Computed values

Task: estimate the DFT-r2SCAN result for tetragonal Be$_2$CaN$_2$ (I4/mcm, #140).
Answer: bulk modulus 121 GPa